HSE06 gives the complex formed by N substituting for O and an interstitial Li atom in α-quartz SiO2 (overall spin moment 1 μB when the defect charge is +1, 0 μB when it is 0) (remark: such values missed their lab check) an emission linewidth at 0 K for electron capture by the +1 charge state of 0.72 eV and a 0 K emission peak width (FWHM) for capture of a VBM hole by the 0 charge state of 0.69 eV.
LAK + Landauer transport gives Cu at the Σ5 (310)[001] symmetric tilt grain boundary in bcc W (substitutional solute on the W site, 3.15 atoms nm⁻²) (remark: the same calculation in r2SCAN missed its lab check on pure metals' clean boundaries; may not be converged) an additional specific resistance due to the solute of 0.39 fΩ m², an ASR (area-specific resistance) of 1.68 fΩ m², a 1 − T̄ (T̄ = mean electron transmission probability) of 56.3 % and an area-normalised Landauer conductance, G/A of 0.3350 ×10¹⁵ S/m².
transition-state theory on r2SCAN+rVV10 predicts that the reaction Si-N + H2S → Si-SH + H-N of one molecule with one Si-N bond in SiOCN (amorphous, 11 at% H, model formula Si40O40N18C10H14) (one bond of length 1.75 Å, chosen for low product energy, between the attacked Si (bound to 2 O and 2 N) and the departing N (bound to 3 Si, at 125° and 126° to the bond)) (remark: not checked against measurements; the glass is a bond-switching model; no tunnelling or back reaction) has a log10(A/s⁻¹) at 900 °C (ZPE term included in A) of 10.8.
optB88-vdW//rev-vdW-DF2 gives the reaction Ni(CH2CHCH2)(Cp)* → Ni(cyclo[CCHCHCHCH])(CH2CHCH2)* + H* on Al/Ni-terminated NiAl(110) precovered with 5.3 CH3 per nm² (lateral cell area: 0.94 nm²) (remark: the same calculation in rev-vdW-DF2 missed its lab check on clean surfaces' barriers) an energy barrier for the surface reaction from the adsorbed initial state of 1.08 eV, a transition-state level on the energy profile, with the gas-phase reactant as zero of 0.22 eV and a transition-state energy relative to that on the clean surface, both referenced to the gas phase of 0.02 eV.
r2SCAN+rVV10 predicts that a substrate-free TiO2 film (tetragonal rutile, P42/mnm) with (101) orientation and 6 layers of cations (1 × (one O → 2 Cl) per face, 2×1 cell, 50 Å²) (remark: not checked against measurements) has an average bond distance of surface chlorine coordinated by 1 cation of 2.24 Å, an average Bader charge of surface Cl bonded to 1 cation of -0.56 e, a mean bond distance from surface Cl to its 2 nearest-neighbor cations of 2.56 Å, a mean net Bader charge of surface Cl coordinated to 2 metal atoms of -0.65 e, a mean bond distance from surface O to its 2 nearest-neighbor cations of 1.82 Å and a mean net Bader charge of surface O coordinated to 2 metal atoms of -1.06 e.
LDA on PBEsol geometries gives Zr randomly substituted for Ta in Ta in Im-3m, #229 (c = 3.0/100 per lattice site) a Fermi-level DOS per atom of 1.3 states/(eV atom).
r2SCAN+rVV10 predicts that Ca-Ti co-doped wurtzite GaN with 8.33% Ca and 8.33% Ti on the cation sites ((0001) film, 0% epitaxial strain, one Ga40Ca4Ti4N48 SQS supercell) (remark: not checked against measurements) has a lattice parameter a of 3.239 Å and a c of 5.203 Å.
ωB97X-D3(BJ) predicts that the gas-phase protolysis HfCl4 + HBr → HfBrCl3 + HCl has a change in entropy from reactants to products at 298 K and 1 bar of 8.6 J/(mol K) and a ΔZPE of reaction of 0.8 kJ/mol.
LAK on r2SCAN geometries predicts that a Ga atom (bonded to 5 O; 2.92 Å from the defect) at an O vacancy holding one H (charge +1; as H on metal; the missing O was bonded to 2 Ga; nearest metals Ga at 1.8 Å, Ga at 2.4 Å, Zn at 2.7 Å, Ga at 2.9 Å and Zn at 3.0 Å) in amorphous mixed oxide of indium, gallium and zinc in the atomic proportions 1:4:1 (remark: such values missed their lab check; a learned potential made the glass) has a C_Q(⁷¹Ga) of -29.0 MHz.
PBEsol (partly with r2SCAN force constants) + T-matrix and Boltzmann transport predicts that an interstitial Al atom in wurtzite GaN (q = +1, without phonon-carrier scattering, orientational average) (remark: the same calculation in r2SCAN missed its lab check on dopants that give free carriers; the defect's scattering is probably a little low; rough, as an atom is too loosely held to be harmonic) has a concentration of defects at which the phonon thermal conductivity at 300 K falls by 10% of 3.1e+18 per cm³ and a concentration of defects at which the phonon thermal conductivity at 300 K falls by 50% of 4.8e+19 per cm³.
HSE06-D3(BJ)//r2SCAN+rVV10 predicts that the etch step (*Ge)2(*GeH)Ge(OCH3) + HCl(g) → (*Ge)2GeCl(OCH3) + *GeH2 (HCl breaking the Ge-Ge dimer bond) on (2×1)-reconstructed Ge(100) surface with each dimer atom capped by a single H (1.28 nm² slab model) (remark: its k-points omit Γ, so the gap may be too wide) has a calculated E_g of the thin slab before reaction, surface states included of 1.74 eV, an E_HOMO − E_vac of the slab before reaction of -5.20 eV, an E_LUMO (slab, before reaction, vs. vacuum) of -3.45 eV, a calculated band gap of the thin slab at the transition state, including surface states of 1.66 eV and a calculated bandgap of the thin slab with surface states in the adsorbed-product configuration of 1.85 eV.
HISS + transition-state theory with r2SCAN prefactors predicts that interstitial F in amorphous In-Ga-Zn oxide (In:Ga:Zn = 4:1:1) (mean over sites) (remark: a learned potential made the glass; not checked against measurements; a lower hop is often missed; one hop doesn't show how mobile it is) has a log10 of the F hopping rate in s⁻¹ over the lowest barrier, charge state -1, at 100 °C of -1.1, a log10 of the F hopping rate in s⁻¹ over the lowest barrier, charge state -1, at 250 °C of 3.0 and a log10 of the F hopping rate in s⁻¹ over the lowest barrier, charge state -1, at 400 °C of 5.2.
DD-PBE0 on HSE06 geometries gives C on O's site next to Zr on Hf's site in monoclinic HfO2 in P21/c (charge +1, spin 1/2, on the O site with 3 Hf at a mean 2.08 Å, about C1 symmetry, nucleus: Hf with 7 O at 2.05 to 2.24 Å, 2.99 Å from the atom with the most spin) an atomic spin population (Voronoi partitioning) of 0.010 electrons.
r2SCAN predicts that a Ga atom (bonded to 4 O; to 5 O without the defect; 3.46 Å from the defect) at an O vacancy with one H 3.0 Å away (charge -1; as H on metal; the missing O was bonded to 3 Ga; the metals nearest to the vacant site are Ga at 1.4 Å, Ga at 1.7 Å, Ga at 2.2 Å, Ga at 3.5 Å and Ga at 3.5 Å) in amorphous In-Ga oxide (In:Ga = 1:5) (remark: not checked against measurements; a learned potential made the glass; metals trap two of the electrons, and in HSE06 such forms are almost never as stable as charge +1; includes a lasting rearrangement of the glass; without the cell's charged background, about 0.2 eV higher per unit of positive charge; with the core hole its sign may differ) has an initial-state gallium 1s core-electron binding energy minus its mean value in the film without defects of 0.75 eV and a ΔE_B(Ga 1s, initial state) with respect to the same site in the defect-free cell of 0.48 eV.
r2SCAN on r2SCAN+rVV10 geometries gives a surface O atom (bonded to H and Si, and to Mg of the adsorbate; donating an H bond to N; level with the adsorbate-free surface's top heavy atom) beside intact adsorbed MgCp2 on β-Si3N4 (0001) with surface densities of 6.0 nm⁻² for OH and 6.0 nm⁻² for NH (adsorbed at a surface density of 0.67 × 10¹⁴ per cm²) (remark: the surface is metastable, as it has a lower form) a Q_Bader of O (ground state) of -1.55 e and a QTAIM charge of O in the presence of the core hole, including the hole's charge of -0.94 e.
r2SCAN gives Al on Y's site next to Hf on Y's site in cubic Y2O3 in Ia-3 (charge -1, on the Y site with 6 O at 2.25 to 2.33 Å and the Y site with 6 O at 2.28 Å) (remark: such values missed their lab check) an initial-state O 1s core-level binding energy shift relative to the pristine crystal for an atom 1.9 Å from the defect center of -0.58 eV, an initial-state O 1s core-level binding energy shift relative to the pristine crystal for an atom 2.0 Å from the defect center of -0.31 eV, an initial-state O 1s core-level binding energy shift relative to the pristine crystal for an atom 2.3 Å from the defect center of 0.18 eV, an initial-state O 1s core-level binding energy shift relative to the pristine crystal for an atom 2.9 Å from the defect center of -0.65 eV, an initial-state O 1s core-level binding energy shift relative to the pristine crystal for an atom 3.2 Å from the defect center of -0.01 eV and an oxygen 1s initial-state core-level shift (CLS) in binding energy with respect to the pristine crystal, for the one atom with the lower value among 2 inequivalent types 3.3 Å from the center of the defect of -0.97 eV.
ωB97M-V//ωB97X-D3(BJ) gives the gas-phase dissociation SbCl2(NEt2)⁻ → SbCl2⁻ + NEt2 (remark: not checked against measurements; a ground state's spin is unsure) an energy change on dissociation at 0 K of 1.97 eV.
r2SCAN ΔSCF on HSE06 geometries gives a Si atom (bonded to 1 H at 1.80 Å and 4 C at 1.89 to 1.93 Å; bonded to the added H; 5.3 Å into the 4H-SiC from the interface) at interstitial H (charge -1; 6.8 Å into the 4H-SiC from the interface) in a stack of 4H-SiC(11-20) surface covered with nitrided SiO2 (remark: atoms' shifts narrowly missed their lab check; one small model of the interface; the frozen core made Si's shifts 12% too large in test molecules) a Si 2p CLS vs. the mean BE inside defect-free 4H-SiC of -0.65 eV.
PBEsol ΔSCF on r2SCAN+rVV10 geometries predicts that an O atom (in C6MoO6; bonded to C, and to 3 Ta of the surface; one of 2 alike) of reacted Mo(CO)6 (split into C5MoO5 (on Ta) and CO (on Ta)) on bare θ-TaN(0001), ending in Ta (adsorbed at a surface density of 1.12 × 10¹⁴ per cm²) (remark: not checked against measurements; the surface is metastable, as it has a lower form; other products may be lower) has a core-level shift (CLS) of O 1s, after addition of the surface's pre-adsorption work function, with respect to O bound to C in the free hexacarbonylmolybdenum(0) molecule of -1.92 eV.
LAK on r2SCAN geometries predicts that an O atom (bonded to 1 In and 3 Zn; to 2 In and 3 Zn without the defect; 2.81 Å from the defect) at an O vacancy (charge +2; the missing O was bonded to 1 In and 3 Zn; nearest metals Zn at 1.8 Å, Zn at 2.0 Å, In at 2.7 Å, Zn at 2.7 Å and In at 3.3 Å) in a-InZnO (In:Zn = 2:1) (remark: such values missed their lab check; a learned potential made the glass) has a ¹⁷O quadrupole coupling constant (C_Q) of 2.18 MHz.
DD-PBE0 on HSE06 geometries predicts that the complex formed by F substituting for O and Y substituting for Hf in zircon-type HfSiO4 (charge -1, spin 1/2, about Cs symmetry, nucleus: Hf with 7 O at 2.10 to 2.23 Å and 1 F at 2.34 Å, 3.3 Å from the atom with the most spin) (remark: this charge is never the stable one) has an atomic spin population (Voronoi partitioning) of 0.015 electrons.
optB86b-vdW on r2SCAN geometries gives Be impurity in N1 Ta2 in P-31m, #162 (chemical potentials bounded by the elemental phases or spontaneous vacancy formation, competing compounds not considered) (remark: not checked against measurements) an equilibrium activation energy for diffusion by the interstitial mechanism, relative to its most stable site (Ta-rich limit) of 3.50 eV and an equilibrium activation energy for diffusion by the interstitial mechanism, relative to its most stable site (N-rich limit) of 3.70 eV.
RPBE at r2SCAN's lattice gives the complex formed by S substituting for C and an interstitial F atom in 4H-SiC (4H polytype, charge state +1, point group Cs) (remark: further local modes may be missing) an interatomic distance d_F–Si from the defect F, averaged over 3 adjacent Si atoms of 1.940 Å.
r2SCAN predicts that an In atom (bonded to 5 O; 3.44 Å from the defect) at interstitial H (charge +1; as a hydroxyl; nearest metals Zn at 2.6 Å, In at 2.6 Å, Ga at 2.6 Å, In at 2.7 Å and Zn at 2.8 Å) in amorphous InGaZnO4 (remark: such values missed their lab check, which had only other elements; a learned potential made the glass; includes a lasting rearrangement of the glass) has a ¹¹⁵In NMR quadrupolar coupling parameter C_Q of -174 MHz and an asymmetry parameter η of the electric field gradient tensor of 0.73.